Simulation summary

Task: estimate the r²SCAN+rVV10 result for C₁₀H₂₈Cl₂N₂O₂S₂ (P1̄).
Answer: closest H–N contact distance 1.03 Å, closest C–H contact distance 1.09 Å, closest O–S contact distance 1.52 Å and closest H–Cl contact distance 2.10 Å

Q: What does r²SCAN+rVV10 give for Cs2AsH (Cmcm)?
A: The closest As–H contact distance is 1.54 Å and the closest Cs–H contact distance is 3.17 Å.

Task: estimate the r2SCAN result for La₁₃Al₂ (P1̄).
Answer: closest La–Al contact distance 3.23 Å and distance between nearest lanthanum atoms 3.36 Å

Task: estimate the r2SCAN result for ScMgPtIn (F-43m).
Answer: closest Mg–Pt contact distance 2.90 Å, closest Sc–In contact distance 2.90 Å and closest Sc–Pt contact distance 2.90 Å

Task: estimate the r2SCAN result for La₃ZnAlS₇ (P6₃).
Answer: closest Al–S contact distance 2.23 Å, closest Zn–S contact distance 2.24 Å and closest La–S contact distance 2.87 Å

Q: What does r²SCAN+rVV10 give for Tl₃PaPu₂Se₆ (C2/m)?
A: The closest Pa–Se contact distance is 2.87 Å, the closest Pu–Se contact distance is 2.96 Å and the closest Tl–Se contact distance is 3.29 Å.

Task: estimate the r2SCAN result for ThV₂Si₂C (P4/mmm).
Answer: closest V–C contact distance 2.04 Å, distance between nearest silicon atoms 2.41 Å and closest Th–C contact distance 2.72 Å

Task: estimate the r2SCAN result for YAl₂Sn (P4/mmm).
Answer: closest Al–Sn contact distance 3.11 Å and closest Y–Al contact distance 3.11 Å

Q: What does r2SCAN give for Co₄RhPt (Cmcm)?
A: The distance between nearest cobalt atoms is 2.52 Å, the closest Co–Rh contact distance is 2.54 Å and the closest Co–Pt contact distance is 2.55 Å.

Task: estimate the r2SCAN result for Ba₂LaB₁₈ (P4/mmm).
Answer: distance between nearest boron atoms 1.67 Å, closest La–B contact distance 3.08 Å and closest Ba–B contact distance 3.11 Å

Q: What does r2SCAN give for RbRh(SeO₄)₂ (R3̄)?
A: The closest Se–O contact distance is 1.62 Å, the closest Rh–O contact distance is 2.02 Å and the closest Rb–O contact distance is 3.01 Å.

Task: estimate the r2SCAN result for ZrCoP (P21/m).
Answer: closest Co–P contact distance 2.28 Å and closest Zr–P contact distance 2.57 Å

Q: What does r²SCAN+rVV10 give for In₂Pa₂S₅ (Cmce)?
A: The closest Pa–S contact distance is 2.70 Å and the closest In–S contact distance is 3.13 Å.

Q: What does r2SCAN give for Ca2CoSn8 (P4/mmm)?
A: The closest Co–Sn contact distance is 2.74 Å, the distance between nearest tin atoms is 2.94 Å and the closest Ca–Sn contact distance is 3.27 Å.

Task: estimate the r2SCAN result for V₃Mo₅ (P4/mmm).
Answer: closest V–Mo contact distance 2.65 Å

Q: What does r2SCAN give for LiAgP₂S₆ (C2/c)?
A: The closest P–S contact distance is 1.97 Å, the closest Ag–S contact distance is 2.45 Å and the closest Li–S contact distance is 2.52 Å.